Simulation summary

Calculations on rhombohedral Be3Cd4S6Se [R3m, #160] with MS1 yield a theoretical band gap of 1.93 eV.

Calculations on monoclinic Mg4NiPtS8 (magnesium nickel platinum sulfide) [C2/m, #12] (uniaxial [100] strain of +0.8%) with DFT-PBEsol yield a cell volume per atom of 19.1 A^3/atom.

Calculations on monoclinic AlAs2In4N3 [Cm, #8] (uniaxial [010] strain of +1%) with DFT-r2SCAN yield a unit-cell edge length a of 12.40 Å, a lattice parameter b of 3.754 Å, a lattice constant c of 9.360 Å, a ρ_calc of 6.070 g cm⁻³, a mean NN distance of 2.175 Å and a shortest bond length from Al to its first coordination sphere of 1.873 Å.

With optB86b-vdW, we obtain for Hf2SnO [Cc] a N(E) within ~0.2 eV of EF of 0.283 states/eV per atom.

With RPA@r²SCAN, we obtain for TcCuF6 [R-3] a heat of formation of -1.84 eV atom⁻¹.

Calculations on Ba3Mg2Cu2As4 [P-3m1] with optB88-vdW yield a cell volume per atom of 26.1 A^3/atom.

Calculations on Hf4Fe3Co [Pmmm] with PET-OMat-S (machine-learned potential) yield a Hill-averaged shear modulus GH of 69.89 GPa, an E_Hill of 183.2 GPa, a Poisson's ratio (Hill) of 0.311, a longitudinal sound speed in the polycrystalline material of 4.490 km s⁻¹, a transverse wave speed cT in a polycrystalline solid of 2.353 km s⁻¹ and a Debye temperature derived from elastic moduli of 314.5 K.

With DFT-HSE06, we obtain for rhombohedral CdGa4SSb4 [R3m, #160] (uniaxial [11-20] strain of +1.6%) a theoretical minimum direct band gap of 0.672 eV, a total energy per atom referenced to zero strain of 1.779 meV per atom and an axial stress under uniaxial loading (tensile positive) of 1.347 GPa.